Calculated properties

* Ga$_2$Fe$_2$YC in P4/mmm, Zr$_{\mathrm{Y}}$, 1 out of 4: GGA-PBEsol density of states within about 0.4 eV of the Fermi level 0.672 states/eV per atom
* CoIrNb in Cmcm: r²SCAN density of states within about 0.4 eV of the Fermi level 0.681 states/eV per atom
* ZrHfSSe$_3$ in Cm, freestanding sheet, 3-layer stack: LDA ionization potential 5.89 eV
* scheelite-type lutetium orthovanadate in I4$_1$/a, Sn$_{\mathrm{V}}$, 1 out of 4: r²SCAN net spin moment of the cell 1 μB, largest spin moment on one atom 0.145 μB
* WNb$_2$Si$_6$ in C222: GGA-PBEsol formation energy -0.57 eV per atom
* VZn$_2$AcN$_4$ in I-42m: HSE06 computed widest gap near the Fermi level 2.383 eV, computed gap between filled and empty levels 2.383 eV
* W$_3$NbTa$_2$ in C2/m, Hf$_{\mathrm{Ta}}$ (site 2 of 3), 1 out of 12: rMS-RPBEl density of states within about 0.4 eV of the Fermi level 0.768 states/eV per atom
* FeCrV (100) in P4/nmm, 7.1 Å thick layer: TM (remark: doubtful) density of states within about 0.2 eV of the Fermi level 0.876 states/eV per atom, spin polarisation near the Fermi level -11.98 %, largest spin moment on one atom 2.642 μB
* CuRbTe$_3$ (001) in C2/c, 3.8 Å thick layer: HSE06 ionization potential 5.36 eV
* Ni$_4$Mg$_3$P$_4$ in C2/m: LDA density of states within about 0.4 eV of the Fermi level 0.430 states/eV per atom
* Al$_2$Ag$_2$Mg in P-1: r²SCAN lattice constant a 3.006 Å, lattice constant b 4.481 Å, lattice constant c 6.952 Å, density 5.619 g/cm³, mean distance to the nearest neighbour 2.724 Å, mean distance from Ag to its 11 nearest neighbours 2.876 Å
* Nb$_2$ScBa$_3$O$_9$ in P-3m1, neutral V$_{\mathrm{Ba}}$ (site 2 of 2), 45-atom supercell: HSE06 (remark: doubtful: the average over energy may be far from the value at the Fermi level itself, and can even change the other way) density of states within about 0.4 eV of the Fermi level 0.145 states/eV per atom
* Cd2HgSeTe2 in P3m1, neutral Te vacancy (site 3 of 4), 36-atom cell, from the pure elements: r²SCAN formation energy 1.32 eV
* La3Al4Si6 in P-3m1, Ba substituting for La (6-fold site), 1 in 12: MACE-MPA-0 (machine-learned potential) substitution energy 1.07 eV
* Cr$_2$ScRbO$_8$ in C2/m, neutral Sc$_{\mathrm{Cr}}$, 36-atom supercell: evGW@r2SCAN computed widest gap near the Fermi level 6.036 eV, computed gap between filled and empty levels 6.036 eV
* BaAg2SnS2Se2 in C2: r2SCAN+SOC computed widest gap near the Fermi level 0.652 eV, computed gap between filled and empty levels 0.652 eV
* CoZrSi (100) in Pnma, 16.0 Å thick layer: HSE06 work function 4.78 eV
* Ni$_2$Nb$_2$GeSi (010) in Pmc2$_1$, 7.1 Å thick layer: HSE12 work function 4.26 eV
* KNaSr2Cl6 in R3, Rb substituting for K, 1 in 4: r²SCAN substitution energy 0.05 eV
* MoTi$_2$Si$_2$ in P4/mbm, Cr$_{\mathrm{Mo}}$, 1 out of 6: vdW-DF3-opt1 density of states within about 0.4 eV of the Fermi level 0.539 states/eV per atom
* Ag$_2$Pd$_5$Sc (100) in I4/mmm, 4.0 Å thick layer: WC computed band gap 0.00 eV
* MoTa$_3$ (001) in Pmma, 9.2 Å thick layer: GGA-PBEsol density of states within about 0.2 eV of the Fermi level 1.018 states/eV per atom
* ordered CdS$_{0.75}$Te$_{0.25}$ in Pm, Tl$_{\mathrm{Cd}}$ (site 2 of 4), 1 out of 16: GGA-PBEsol net spin moment of the cell 0.926 μB, largest spin moment on one atom 0.172 μB
* ZnCo$_2$Ge in P4/mmm, Ni$_{\mathrm{Co}}$, 1 out of 16: GGA-PBEsol net spin moment of the cell 0.040 μB, largest spin moment on one atom 0.114 μB